DFT results

compound	symmetry	system	method	remark	result
wurtzite-structure GaN with 33.3% of its cation sites occupied by Sc	-	(0001) epitaxial film, -1% biaxial strain, alloy modeled by one Ga32Sc16N48 SQS	r²SCAN+rVV10	-	average volume per cation 24.23 Å3; c/a lattice parameter ratio 1.606; average internal structural parameter u 0.3818; mean biaxial stress (tension positive) -3.1 GPa
hydroxylated (101) surface of α-cristobalite SiO2, 4.9 OH nm⁻², all single silanols	-	reaction O-Hf(NEtMe)3* + AcOH → O-Hf(NEtMe)2(OAc)* + HNEtMe (co-reactant's ligand exchange; following O-H* + Hf(NEtMe)4 → O-Hf(NEtMe)3* + HNEtMe; the grafted Hf is bonded to one O and one OH of the surface), 1.63 nm² surface cell	HSE06-D3(BJ)//r²SCAN+rVV10	not checked against measurements	ΔE_ads before reaction (negative if bound) -0.87 eV; reaction energy at the most stable site found, from separated reactants to separated products -1.18 eV
CCHCHC on O-precovered Ir(111) (5.8 O/nm²)	-	surface cell area 1.03 nm²	r²SCAN+rVV10//rev-vdW-DF2	the same calculation in rev-vdW-DF2 missed its lab check on clean surfaces	ΔE_form (ref. CH4(g) and H2(g)) 5.13 eV; shift in adsorption energy vs. the clean surface (positive if weaker) 1.05 eV
amorphous Si3N4, surface groups: 4.3 NH2/nm² + 4.3 NH/nm²	-	reaction [C4H7O2]* + MoCl5 → Cl* + [C4H7O2]MoCl4 at a full inhibitor layer of butanoic acid (bound by nPrCOOH + NH2* → C4H7O2* + NH3; 4.3 per nm²), less one molecule per cell,, 1.16 nm² supercell	rev-vdW-DF2//r²SCAN+rVV10	not checked against measurements; an unconfirmed saddle; its edge-sharing tetrahedra may be unusually reactive; one patch of a glass that a learned potential made; the slab has a lower form	apparent activation energy relative to the separated reactants 1.25 eV; barrier height measured from the adsorbed state 2.09 eV
rock-salt magnesium oxide	-	interstitial C (C(i)) diffusion, path: the lowest for long-range travel, charge 0	HSE06	not checked against measurements	migration barrier E_m 3.12 eV; activation volume for migration (positive when the barrier increases with pressure) 0.7 Å3
gas-phase reaction Hf(CH3O)3Cp + Si(NH2)4 → Hf(CH3O)2(NH2)Cp + Si(NH2)3(OCH3)	-	second reactant: a molecular model of an amino group; surface modeled: silicon nitride	PW6B95-D3(BJ)//ωB97X-D3(BJ)	not checked against measurements	ΔH of reaction at 298 K 24.5 kJ mol⁻¹
gas-phase dissociative electron attachment e⁻ + Rh(MeCp)(C4H6) → Rh(C4H6) + MeCp⁻	-	ligand: butadiene	B2GP-PLYP-D3(BJ)//ωB97X-D3(BJ)	not checked against measurements	E_th (thermochemical, 0 K) 3.16 eV
hydroxylated monoclinic ZrO2(-111), with 4.5 bridging OH per nm², carrying the product of O-H* + MoO2Cl2 → O-MoO2Cl* + HCl	-	reaction MoO2Cl* + H2 → MoHOCl(OH)*, 1.33 nm² supercell	HSE06-D3(BJ)//r²SCAN+rVV10	not checked against measurements; the precursor's own reaction is doubtful	barrier height measured from the adsorbed state 1.71 eV; apparent activation energy relative to the separated reactants 1.50 eV; ΔE_rxn (separated reactants → adsorbed products) 0.26 eV
self-trapped holes (a peroxide at charge +2) in amorphous In-Ga-Zn oxide (In:Ga:Zn = 10:1:1)	-	on atoms within a few Å of an O site at the top of the valence band, originally bonded to In at 2.04 Å, In at 2.06 Å, In at 2.11 Å, Fermi level at the conduction band minimum, against the perfect film	HSE06 (relaxed in HSE06)	a learned potential made the glass; not checked against measurements, and a related check on crystals missed; one site in one model	energy of formation for charge state +2 2.14 eV; energy of formation for charge state +1 1.51 eV
5-atom Sb nucleus on a Mo(110) substrate	-	most stable cluster geometry obtained, surface reaction not included	r²SCAN+rVV10	this method missed its lab check; a much lower form may have been missed; a larger cell may hold a lower, longer shape	energy released per atom when isolated adatoms aggregate into the cluster (positive if exothermic) -0.20 eV; binding energy of one atom to the rest of the adsorbed cluster, relative to an isolated adatom (positive if bound) -0.07 eV; average binding energy per atom of the supported cluster, free-atom reference (positive = bound) 4.66 eV; fragmentation energy into adsorbed clusters of 3 and 2 atoms -0.30 eV
bare Si(100), with buckled dimers (p(2×2))	-	surface Si atom (bonded to H and 3 Si; 0.3 Å below the adsorbate-free surface's top heavy atom) beside reacted EtSH (split into C2H5S (on Si) and H (on Si)), coverage 0.85 per nm²	HSE06 ΔSCF on r²SCAN+rVV10 geometries	its lab check passed, but had no case like this; other products may be lower	Si 2p3/2 core ionization energy (relative to the vacuum level of the surface with no adsorbate, calibrated using one experimental peak) 104.35 eV; Si 2p3/2 CLS relative to the substrate component 0.06 eV
gas-phase dissociation MeNH2 → CH2NH2 + H	-	parent molecule: methylamine	PBE0-D3(BJ)//ωB97X-D3(BJ)	not checked against measurements	bond dissociation energy at 0 K 3.75 eV
hafnium oxide (HfO2)	Pca2_1, no. 29	substitutional C on the Hf site	DD-RSH-CAM	-	nearest-neighbour C–O distance, charge state -3 1.36 Å; distance of the C atom from the lattice site, charge -3 1.57 Å; nearest-neighbour C–O distance, charge state -4 1.28 Å; distance of the C atom from the lattice site, charge -4 2.02 Å
NH2/Ru(0001)	-	surface cell area 1.02 nm²	rev-vdW-DF2	-	average formation energy per adsorbed species at 13.8 per square nanometre, relative to NH3 and H2 in the gas phase -0.05 eV; average formation energy per adsorbed species at 15.7 per square nanometre, relative to NH3 and H2 in the gas phase 0.31 eV
amorphous W2N with one W atom replaced by Si	-	averaged over sites	PBEsol on r²SCAN geometries	not checked against measurements; a learned potential made the glass; some hops end in hardly any well; some hops differ from the host atom's; sites were chosen for an easy hop of the host's atom	vacancy-mechanism activation energy referenced to W self-diffusion, ΔE_m − E_b with E_b positive for attraction -0.39 eV
one Zn atom on free-standing monolayer 1H-WS2 with two S vacancies, one in each face and as close as they can be	-	-	RPBE on r²SCAN+rVV10 geometries	the same calculation in r2SCAN+rVV10 missed its lab check	E_b at the lowest-energy site, relative to the free atom (positive = bound) -0.14 eV; transition-state energy for penetration relative to the free atom 4.53 eV; most favorable site energy, adatom on the perfect sheet as reference 0.02 eV; energy at the through-sheet saddle point with respect to an adatom on the defect-free sheet 4.40 eV
bare Co(0001) surface	-	O atom (in Cl2MoO; bonded to Mo, and to 2 Co of the surface) of reacted MoOCl4 (split into Cl2MoO (on Co) and 2 × Cl (on Co)), θ = 1.19 nm⁻²	PBEsol ΔSCF on r²SCAN+rVV10 geometries	not checked against measurements; other products may be lower	O 1s CLS vs. Mo-bonded O in gas-phase MoOCl4 (WF of the adsorbate-free surface added) -3.11 eV
dissociation of adsorbed SiHN(CH3)2 to adsorbed N(CH3)2 and SiH on Si-terminated HfSi(210) (lattice constants b < c < a)	-	-	harmonic transition-state theory on optB88-vdW//rev-vdW-DF2	the same calculation in rev-vdW-DF2 missed its lab check on barriers	log₁₀ of the forward rate constant k_f (s⁻¹) at 200 °C 3.4; log₁₀ of the forward rate constant k_f (s⁻¹) at 300 °C 5.1; log₁₀ of the forward rate constant k_f (s⁻¹) at 400 °C 6.3; log10 of the reverse rate constant in s⁻¹ at 300 °C, per site at unit coverages 8.8
single-layer MoS2	-	one impact of a neutral 25 eV Ar atom, incident along the normal, aimed at a point 0.1 Å from the highest Mo atom, on a line that passes 1.77 Å from S at the top and 1.80 Å from S at the top, slab at 0 K, depths below the host's highest atom, negative above it	r²SCAN molecular dynamics	one trajectory, not a mean	distance from the projectile to the nearest atom at 1.2 fs 3.72 Å; distance from the projectile to the nearest atom at 7.1 fs 3.16 Å; distance from the projectile to the nearest atom at 13.1 fs 2.65 Å; distance from the projectile to the nearest atom at 19.4 fs 2.24 Å; distance from the projectile to the nearest atom at 27 fs 2.04 Å; distance from the projectile to the nearest atom at 38.4 fs 1.84 Å
gaseous IrCp(thf)	-	name: (cyclopentadienyl)(tetrahydrofuran)iridium	binary-encounter-Bethe (BEB) theory on Hartree-Fock orbitals with an ωB97M-V threshold	not checked against measurements; Hartree-Fock's electronic state may differ from DFT's; a ground state's spin is unsure	electron-impact TICS at 50 eV 29.2 Å²; electron-impact TICS at 70 eV 30.6 Å²; electron-impact TICS at 100 eV 29.7 Å²; electron-impact TICS at 200 eV 23.6 Å²; electron-impact TICS at 500 eV 13.9 Å²; electron-impact TICS at 1000 eV 8.43 Å²
amorphous Al2O3 with 7.2 OH groups/nm²	-	Si atom (bonded to 4 F, and to O of the surface) of intact adsorbed SiF4, θ = 0.90 nm⁻²	HSE06 ΔSCF on r²SCAN+rVV10 geometries	its lab check passed, but had no case like this; one small patch, and a learned potential made the glass; the surface is metastable, as it has a lower form; a bond of the surface opens	Si 2p3/2 core ionization energy (relative to the vacuum level of the surface with no adsorbate, calibrated using one experimental peak) 109.63 eV
cubic boron arsenide	-	substitutional F on the As site, 1 x 10^20 uncharged defects per cm³, fluorine relaxed away from the ideal site	r²SCAN + T-matrix and Boltzmann transport	this method missed its lab check	average inverse phonon lifetime due to defects at 1.5 THz 1.4 ns⁻¹; average inverse phonon lifetime due to defects at 2 THz 5.3 ns⁻¹; average inverse phonon lifetime due to defects at 3 THz 89 ns⁻¹; average inverse phonon lifetime due to defects at 4 THz 100 ns⁻¹; average inverse phonon lifetime due to defects at 6 THz 90 ns⁻¹; average inverse phonon lifetime due to defects at 8 THz 91 ns⁻¹
gas-phase reaction AlMe3(NHMe2) → AlMe3 + HNMe2	-	-	ωB97M(2)//PBE0-D3(BJ)	this method missed its lab check	bond dissociation energy at 298 K (as an enthalpy) 116.5 kJ mol⁻¹
wurtzite AlN with Mg on 16.7% of the cation sites and Zr on 16.7% of the cation sites	-	stress-free, one quasi-random Al32Mg8Zr8N48 cell, single domain	r²SCAN+rVV10	not checked against measurements	33 component of the piezoelectric stress tensor e 2.37 C m⁻²; 31 component of the piezoelectric stress tensor e -0.70 C m⁻²; 15 component of the piezoelectric stress tensor e -0.31 C m⁻²; e31,eff of a substrate-clamped thin film -1.93 C m⁻²